DFT results

Q: What does r2SCAN ΔSCF on r2SCAN+rVV10 geometries give for a Si atom (in Cl4H3N2Si2; bonded to N, Cl and Si, and to N of the surface) of the adsorbed product of the step N-Si(SiCl3)Cl2* + N2H4 → N-Si(SiCl3)Cl(NHNH2)* + HCl (earlier: Si2Cl6 binds at N-H and loses Cl as HCl; SiCl3 = trichlorosilyl) on NH2- and NH-covered beta-phase Si3N4(0001) (6.0 and 6.0 per nm², respectively) (adsorption density 0.67 nm⁻²) (remark: not checked against measurements; the product may have lower forms)?
A: The ΔEB(Si 2p3/2) relative to Si coordinated by 3 Cl and one Si in Si2Cl6 gas is -3.19 eV, the initial-state contribution to the Si 2p3/2 core-level shift relative to Si bonded to 3 Cl and Si in gas-phase Si2Cl6 is -2.34 eV and the relaxation contribution to the Si 2p3/2 chemical shift, referenced to silicon bonded to 3 Cl and one Si in the free Si2Cl6 molecule is -0.85 eV.

Q: What does r2SCAN+rVV10 give for a single Mn adatom on Cu(100) under 3% of biaxial tension?
A: The minimum adatom–Cu distance at the TS of the lowest-barrier hop is 2.40 angstrom, the hTS of the easiest hop (zero at the clean surface's outermost atom) is 1.90 angstrom, the net atomic charge from Bader analysis at the saddle of the easiest hop is 0.51 e and the absolute Hirshfeld spin moment of the adatom at the saddle point of the easiest hop is 4.99 Bohr magnetons.

Q: What does DFT-HSE06 give for a Ga atom (bonded to 3 N at 1.95 to 2.07 Å and 1 Si at 2.40 Å; 1.8 Å from the defect's centre; 0.6 Å into the Al0.25Ga0.75N from the interface at the metal face (0001) of Al0.25Ga0.75N) at an N vacancy (charge -1; 1.2 Å into the amorphous Si3N4 from the interface at the metal face (0001) of Al0.25Ga0.75N) in a stack of Al0.25Ga0.75N/Si3N4 heterostructure formed on the polar surfaces of Al0.25Ga0.75N (remark: one small model of the interface)?
A: The IAO atomic charge of gallium in the electronic ground state is 0.55 e.

Task: estimate the r2SCAN+rVV10 on r2SCAN geometries result for an extra Ni atom in amorphous ZrSiO4 (charge +3, Fermi level at mid-gap, mean over cells' lowest sites) (remark: not checked against measurements; a learned potential made the glass; charge or spin leaves the guest in some cells; an electronic state is unsure).
Answer: insertion energy relative to bulk Ni 2.42 eV and E_sol (ref. free Ni atom) -2.43 eV

Task: estimate the PBEsol ΔSCF on r2SCAN+rVV10 geometries result for an O atom (bonded to 2 H, and to Ge of the surface) of intact adsorbed H2O on bare Ge(100) in the p(2×2) buckled-dimer reconstruction (adsorption density 0.78 nm⁻²).
Answer: O 1s binding energy (referenced to the vacuum level of the adsorbate-free surface, calibrated to one measured line) 538.91 eV

Q: What does BEEF-vdW on rev-vdW-DF2 geometries give for an ordered monolayer of the amine C12H27N (R-NH2 → RNH2*, R = dodecyl) on bare MgO(100) (3.79 molecules per nm², 1 per cell) (remark: this kind of calculation missed its lab check; such changes were mostly too negative)?
A: The ΔWF upon coating (vacuum-level offset, band bending not included) is -1.32 eV.

Q: What does ωB97M-V//ωB97X-D3(BJ) give for the reactant complex of the gas-phase oxidative addition RhCp + SiHCl3 → RhH(SiCl3)Cp (S = 1) (remark: not checked against measurements)?
A: The enthalpy change from the free reactants at 298 K is -57.6 kJ mol⁻¹.

Q: What does r2SCAN+rVV10 give for Al-doped tetragonal (P42/nmc) Hf0.5Zr0.5O2 with Al on 12.5% of cation sites and compensating vacancies on 3.12% of O sites (lattice-matched to the polar phase's (001) plane under +2% biaxial strain, own minimum-energy orientation, cation disorder from a single Hf14Zr14Al4O62 SQS) (remark: the tetragonal cell is distorted, and is tetragonal only on average)?
A: The average bond length lav of Hf is 2.119 angstrom and the average bond length lav of Zr is 2.153 angstrom.

Task: estimate the PBE0-D3(BJ)/SMD//B3LYP-D4 with no outer waters result for the uptake of one C5H2F6O2 molecule by [Hf(OH)4(H2O)2](aq) to produce [Hf(C5HF6O2)(OH)3(H2O)](aq) with loss of 2 H2O (ligand, in any protonation state: hexafluoroacetylacetonate) (remark: not checked against measurements, and ωB97M-V/SMD's mean absolute error on binding constants is 9.3 log units).
Answer: decimal logarithm of the equilibrium constant K at 25 °C 10.7

Q: What does HISS give for an interstitial O atom (O_i) in 2H-aluminium nitride (spin magnetic moments of 1 and 0 μB in charge states -1 and -2, respectively, metastable in charge state -2) (remark: one charge is never the lowest (negative U); one vibration describes it poorly; such values missed their lab check)?
A: The mean number of phonons emitted (Huang–Rhys factor) on relaxing in charge state -1 from the charge -2 geometry is 36, the effective phonon frequency ħΩ for charge state -1 in the -1/-2 configuration coordinate diagram is 44 meV, the mean number of phonons emitted (Huang–Rhys factor) on relaxing in charge state -2 from the charge -1 geometry is 39, the effective phonon frequency ħΩ for charge state -2 in the -1/-2 configuration coordinate diagram is 47 meV, the emission bandwidth at 0 K for electron capture by a center of charge -1 is 0.67 eV and the full width at half maximum of the emission band at 0 K for hole capture at charge -2 is 0.52 eV.

Task: estimate the HISS result for an Au atom occupying a Ti lattice site (AuTi) in rutile titania (space group P4_2/mnm) (total magnetic moment 0 μB for q = -1 and 1 μB for q = -2) (remark: depends on the cell's size; a lower state was found; such values missed their lab check).
Answer: relaxation energy in charge state -1, from the equilibrium geometry of charge state -2 1.29 eV, mean number of phonons emitted (Huang–Rhys factor) on relaxing in charge state -1 from the charge -2 geometry 20, effective phonon frequency ħΩ for charge state -1 in the -1/-2 configuration coordinate diagram 59 meV, relaxation energy in charge state -2, from the equilibrium geometry of charge state -1 1.19 eV, mean number of phonons emitted (Huang–Rhys factor) on relaxing in charge state -2 from the charge -1 geometry 20 and effective phonon frequency ħΩ for charge state -2 in the -1/-2 configuration coordinate diagram 53 meV

Q: What does r2SCAN+rVV10 give for the reaction La(OCH3)2* + Cl* → La vacancy + LaCl(OCH3)2(g) at a top La atom (originally bonded to 8 Cl) on LaCl3(10-10) (simulation cell with a 1.96 nm² cross-section parallel to the surface) (remark: not checked against measurements)?
A: The energy cost of releasing the etch product from the surface into the gas phase is 5.01 eV.

Q: What does r2SCAN+rVV10 give for an MFM capacitor at V = 0 (film: Pca21 ZrO2 (001), both electrodes: W (110)) (8 cation planes thick, bcc W strained to fit the film, abrupt single-domain model, polarization counted from cubic fluorite, with 1/2 O removed and 1/2 F added for each outermost cation at its top interface, polarized toward the top interface, planes counted from the interface that the polarization points away from) (remark: not checked against measurements)?
A: The mean net Bader charge on the cations of cation layer 1 is 2.45 e, the mean net Bader charge on the cations of cation layer 2 is 2.68 e, the mean net Bader charge on the cations of cation layer 3 is 2.68 e, the mean net Bader charge on the cations of cation layer 4 is 2.68 e, the mean net Bader charge on the cations of cation layer 5 is 2.68 e and the mean net Bader charge on the cations of cation layer 6 is 2.68 e.

Q: What does r2SCAN ΔSCF on r2SCAN+rVV10 geometries give for a Ta atom (bonded to 5 N) of intact adsorbed Ta(NMe2)5 on bare α-Al2O3(0001) (coverage 0.73 per nm²) (remark: not checked against measurements; partly dissociated, with a bond stretched by over 18%; at best metastable, as a reacted form is lower; less sure for a transition metal in a compound)?
A: The Ta 4f7/2 core-level shift vs. Ta bonded to 5 N in gas-phase pentakis(dimethylamido)tantalum is 1.35 eV, the initial-state part of the Ta 4f7/2 shift (relative to Ta bonded to 5 N in gaseous Ta(NMe2)5) is 2.10 eV and the final-state (screening) part of the Ta 4f7/2 shift (relative to Ta bonded to 5 N in gaseous Ta(NMe2)5) is -0.75 eV.

Task: estimate the HISS result for interstitial H near the interface of Al2O3 on Si(001) (1.0 Å into the amorphous Al2O3 from interface 2, the lower (001) face of Si against Al2O3, bonded to 1 O at charge +1, bonded to 1 Si at charge -1, Fermi level at the VBM of Si, against H2 molecules) (remark: one site in one model; its rebonding leaves an atom further out short of a bond; not checked against measurements).
Answer: defect formation energy in charge state 0 1.60 eV

Task: estimate the LAK on r2SCAN geometries result for heavily doped BAs (F-43m) with 1.56% substitution of B by Si ([Si] = 5.7×10²⁰ cm⁻³) (periodic charge-neutral doping, pristine r2SCAN lattice constants, SOC not included) (remark: not checked against measurements).
Answer: M_rms·V_cell for dopant scattering of electrons (q = 0.66 Å⁻¹, states 0.01 eV from Ec) 25 eV Å³

Q: What does r2SCAN + one-dimensional multiphonon theory with HSE06 coupling give for the Sn-C pair (SnHf–CO) in monoclinic hafnium dioxide (space group P2_1/c) (O site with Hf coordination number 3 and average bond distance 2.08 Å, supercell moment 1 μB for charge +3, 0 μB for charge +2) (remark: it has rearranged away from the named sites; one charge is never the lowest (negative U); other routes probably dominate; such values missed their lab check badly, and real capture can be far faster)?
A: The direct NMP electron capture cross section, 300 K, charge state +3 is 3.4e-20 cm².

Task: estimate the rev-vdW-DF2 result for N2H4 adsorbed on Ru(10-15) precovered with 1.8 acac per nm² (1.69 nm² cell, acac: acetylacetonate).
Answer: shortest N-Ru distance (adsorbate N, surface Ru) 2.17 angstrom, longest N–H bond in the adsorbed species 1.06 angstrom and intra-adsorbate N–N bond length 1.47 angstrom

Q: What does PBE0-D3(BJ)//ωB97X-D3(BJ) give for the reactant complex of the gas-phase ligand exchange WH2Cp2 + BCl3 → WHCp2Cl + BHCl2 (spin singlet) (remark: not checked against measurements)?
A: The enthalpy change from the free reactants at 298 K is -44.1 kJ mol⁻¹.

Task: estimate the DFT-r2SCAN result for hexagonal tungsten monocarbide (WC) (space group P-6m2) (WC-type crystal, [-12-10] shear loading on (10-11), cell otherwise free to relax).
Answer: shear component of the Cauchy stress at an imposed shear strain of 1.4% 3.83 GPa, shear component of the Cauchy stress at an imposed shear strain of 3.5% 9.56 GPa, shear component of the Cauchy stress at an imposed shear strain of 7% 18.6 GPa, shear component of the Cauchy stress at an imposed shear strain of 10.5% 26.7 GPa, shear component of the Cauchy stress at an imposed shear strain of 14% 33.3 GPa and shear component of the Cauchy stress at an imposed shear strain of 17.5% 37.2 GPa

Task: estimate the ωB97M-V/SMD//B3LYP-D4 result for NH4⁺-assisted cleavage by F⁻ of the Ge–Si bond in a Ge(SiH3)3-SiH3 cluster representing SiGe in water (direct mechanism with no adduct intermediate, 3 additional explicit waters, preformed etchant complex at 1 mol/L) (remark: this method missed its lab check; the change with temperature is unreliable; a lower path may exist; ωB97M-V's barriers for Ge and SiGe are far above those from measured etch rates).
Answer: Gibbs energy of activation at 80 °C taken as the largest increase from the reactants or any preceding minimum 199.8 kJ mol⁻¹ and log10 of the per-bond transition state theory rate in s⁻¹ at 80 °C with 1 M preformed etchant complex -16.7

Q: What does RPBE//rev-vdW-DF2 give for the reaction SiH3N(CH3)2* → SiH2N(CH3)2* + H* on Si-terminated TaSi2(10-12) precovered with 7.9 CH3 per nm² (1.53 nm² of surface per periodic cell) (remark: the layer has a lower arrangement that the search missed; the surface itself rearranges)?
A: The Ea,app (from the gas-phase reactant) is 2.35 eV.

Task: estimate the HSE06//r2SCAN+rVV10 result for the removal of one surface atom as ZrF4(g) on surface-hydroxylated m-ZrO2(001) having 7.5 bridging hydroxyls (OH) per nm² and then taking up 3.7 HF/nm² (simulation cell with a 1.07 nm² cross-section parallel to the surface) (remark: not checked against measurements; an upper bound).
Answer: removal energy at the easiest site found, with any ligands taken from the surface 4.72 eV

Q: What does PBEsol ΔSCF on r2SCAN+rVV10 geometries give for a C atom (in a molecule with no bond to the surface; bonded to 3 H and N; one of 2 alike) of intact adsorbed HNMe2 on Si(100)-(2×1), with one OH and one H on each dimer, and every OH on the same side of the row (coverage 0.85 per nm²) (remark: not checked against measurements; the surface is metastable, as it has a lower form)?
A: The C 1s CLS referenced to C bonded to 3 H and N in free HNMe2 molecule is -1.03 eV.